* O3 adsorbed on Rh(111) precovered with 2.0 CH2CHCH2 per nm², 1.01 nm² cell: r2SCAN+rVV10//rev-vdW-DF2 (remark: the same calculation in rev-vdW-DF2 missed its lab check on clean surfaces; a stray imaginary mode, so a lower structure may lie near; an adsorbed state may be short-lived; it may split as it lands; the slab's lower magnetic state isn't used) adsorption energy (negative if bound) -3.32 eV
* one more CO adsorbate on a Mo(110) slab preloaded with 12.5 CO per nm², cell cross-section 1.12 nm^2: optB88-vdW//rev-vdW-DF2 (remark: the same calculation in rev-vdW-DF2 missed its lab check on clean surfaces) adsorption energy (negative if bound) -0.93 eV, change in adsorption energy from the clean surface (positive if weaker) 0.98 eV
* HfCp2Cl2 adsorbed on Si(100)-(2×1), with one OH and one H on each dimer, and every OH on the same side of the row, molecularly adsorbed at 0.85 per nm²: r2SCAN+rVV10 (remark: not checked against measurements) adsorption energy (negative if bound) -0.85 eV
* SiF$_4$ precursor or reactant on a fluorinated monoclinic ZrO$_2$($\bar{1}$11) surface with 18.0 fluorine atoms per nm², molecularly adsorbed at 0.75 per nm²: ωB97M-V//r2SCAN+rVV10 (remark: not checked against measurements; the surface is metastable, as it has a lower form) adsorption energy (negative if bound) -0.46 eV
* Ga(acac)3/hydroxylated α-Al$_2$O$_3$(0001), bridging OH density 15.3 nm⁻², molecularly adsorbed at 0.73 per nm²: r2SCAN+rVV10 (remark: not checked against measurements) adsorption energy (negative if bound) -1.06 eV
* aniline adsorbed on α-cristobalite SiO2(101) with 4.9 F per nm², molecularly adsorbed at 0.61 per nm²: CCSD(T)-corrected RPA+rSE//r2SCAN+rVV10 (remark: not checked against measurements) adsorption energy (negative if bound) -0.41 eV
* SiH3(NMe2) adsorbed on fluorinated monoclinic HfO2(001), with 7.6 bridging F per nm², molecularly adsorbed at 0.95 per nm²: RPBE-D3//r2SCAN+rVV10 (remark: not checked against measurements; one of several forms of this termination; the surface is metastable, as it has a lower form; at best metastable, as a reacted form is lower in r2SCAN+rVV10) adsorption energy (negative if bound) -1.04 eV
* MoF6 adsorbed on β-Si3N4(0001) with 6.0 OH and 6.0 NH per nm², coverage 0.67 per nm², intact: r2SCAN+rVV10 (remark: not checked against measurements; the surface is metastable, as it has a lower form; a bond of the surface opens) adsorption energy (negative if bound) -0.64 eV
* SiO on the Ni/Si-terminated (111) surface of NiSi: RPBE//rev-vdW-DF2 (remark: the same calculation in rev-vdW-DF2 missed its lab check) adsorption energy (negative if bound) -2.65 eV, formation energy (against H2O(g), SiH4(g) and H2(g)) -1.29 eV
* NH$_3$ on Ge(100)-(2×1) with each dimer atom capped by a single Cl, molecularly adsorbed at 0.78 per nm²: rev-vdW-DF2//r2SCAN+rVV10 (remark: not checked against measurements) adsorption energy (negative if bound) -0.41 eV
* Ru(tmm)(CO)3 adsorbed on Ru(0001) precovered with 5.0 O per nm², 1.59 nm² cell, tmm: trimethylenemethane: RPBE//rev-vdW-DF2 (remark: the same calculation in rev-vdW-DF2 missed its lab check on clean surfaces) adsorption energy (negative if bound) -0.05 eV
* adsorbed Al(CH$_2$CHCH$_2$)(N(CH$_3$)$_2$)2 on IrAl(110) (Al/Ir termination): optB88-vdW//rev-vdW-DF2 (remark: the same calculation in rev-vdW-DF2 missed its lab check) adsorption energy (negative if bound) -3.68 eV, formation energy (against Al(s), CH4(g), NH3(g) and H2(g)) 2.66 eV
* SiH4 adsorbed on bare tetragonal SrTiO3(001), SrO-ended, coverage 0.83 per nm², intact: HSE06-D3//r2SCAN+rVV10 (remark: not checked against measurements; the real surface's reconstruction is left out) adsorption energy (negative if bound) -1.52 eV
* H2O2 adsorbed on chlorinated rutile TiO2(110), with 2.6 terminal Cl and 2.6 bridging Cl per nm², coverage 0.87 per nm², intact: rev-vdW-DF2//r2SCAN+rVV10 (remark: not checked against measurements; depends on the slab's thickness; at best metastable, as a reacted form is lower in r2SCAN+rVV10) adsorption energy (negative if bound) -1.14 eV
* HI adsorbed on the silicon-terminated (112) face of tetragonal MoSi$_2$ already covered with 14.5 oxygen atoms per square nanometer, cell cross-section 1.24 nm^2: r2SCAN+rVV10//rev-vdW-DF2 (remark: the same calculation in rev-vdW-DF2 missed its lab check on clean surfaces; the surface itself rearranges; the layer has a lower arrangement that the search missed; may include a further rebuilding of the surface) adsorption energy (negative if bound) -0.73 eV